Q: What does r²SCAN+rVV10 give for Ga2Te2S (space group Cc)?
A: The rms displacement along one axis at 298 K (Ga) is 0.115 Å, the rms displacement along one axis at 298 K (Te) is 0.124 Å and the rms displacement along one axis at 298 K (S) is 0.111 Å.

Q: What does r2SCAN give for GeNb2O6 (space group Cc)?
A: The hole polaron mass is 5.4 m_e.

Q: What does r²SCAN+U give for Fe2SiO4 (space group R-3) (at T = 300 K)?
A: The median free path (heat carriers) is 28 nm, the median speed (heat carriers) is 3.7 km/s and the median lifetime (heat carriers) is 6.4 ps.

Task: estimate the r²SCAN+rVV10 result for the 197Au Mössbauer spectrum of Cs4AuH2Cl (space group P2/m).
Answer: quadrupole splitting (Au) 0.22 mm/s, field gradient Vzz (Au) 2.01 ×10²¹ V/m² and field gradient's asymmetry (Au) 0.48

Q: What does r2SCAN give for sodalite-type Mg4P6N12S (at T = 600 K)?
A: The four phonon percent of heat carrying phonons scattering is 6 and the tunnelling percent of conductivity is 4.

Q: What does r2SCAN give for LaIrAl2 (space group R-3m)?
A: The field gradient Vzz (Ir) is 4.55 ×10²¹ V/m² and the field gradient's asymmetry (Ir) is 0.00.

Q: What does r²SCAN + spin-orbit coupling give for V2FeRu3 (space group P4/mmm)?
A: The orbital moments (spins along c, Fe) is 0.063 μB and the orbital moments (spins along a, Fe) is 0.063 μB.

Q: What does HSE06 give for a vacant Mg site in ilmenite-type MgSnO3 (space group R-3) (remark: further charges may be stable)?
A: The transition level above valence band (+4/+2) is 0.33 eV, the transition level below conduction band (+4/+2) is 4.18 eV, the transition level above valence band (+2/0) is 0.96 eV, the transition level below conduction band (+2/0) is 3.55 eV, the transition level above valence band (0/-1) is 1.48 eV and the transition level below conduction band (0/-1) is 3.03 eV.

Task: estimate the r²SCAN+rVV10 result for Rb8I4Br3 (space group C2/m).
Answer: electron mass (at 3° from a) 1.8 m_e and electron mass (across that direction) 0.72 m_e

Q: What does r²SCAN+rVV10 give for SrAg2SiSe3S (space group P1)?
A: The rms displacement along one axis at 298 K (Ag) is 0.167 Å, the rms displacement along one axis at 298 K (Sr) is 0.134 Å, the rms displacement along one axis at 298 K (Si) is 0.101 Å, the rms displacement along one axis at 298 K (Se) is 0.116 Å and the rms displacement along one axis at 298 K (S) is 0.121 Å.

Task: estimate the r²SCAN with HSE06 band edges result for a Si self-interstitial in pyrochlore Sc2Si2O7 (space group Fd-3m) (under the most favorable growth conditions for the defect).
Answer: formation energy with Fermi level at valence band top (charge +2) -0.70 eV

Task: estimate the r2SCAN result for Pt2AuZn6 (space group C2/m).
Answer: field gradient Vzz (Pt) -3.42 ×10²¹ V/m², field gradient's asymmetry (Pt) 0.46, field gradient Vzz (Au) 14.6 ×10²¹ V/m², field gradient's asymmetry (Au) 0.30, quadrupole coupling size (Au) 193 MHz and highest NQR line (Au) 98.1 MHz

Q: What does r²SCAN + spin-orbit coupling give for TlGdTe2 (space group R-3m)?
A: The orbital moments (spins along [0.36 0.73 1], Gd) is 0.024 μB.

Q: What does HSE06 give for Na3U2HfN6 (space group C2/m)?
A: The sizes of the largest moments within atomic spheres (U) is 0.95 μB.

Task: estimate the r²SCAN+rVV10 with HSE06 band edges result for a Pb-on-Bi substitution in BiScS3 (space group P21/m) (under the most favorable growth conditions for the defect) (remark: further charges may be stable).
Answer: formation energy with Fermi level at valence band top (charge +3) 1.18 eV

Task: estimate the r²SCAN with HSE06 band edges result for TiIr/In2AsP(001) (remark: this method failed its lab check).
Answer: electron barrier -0.23 eV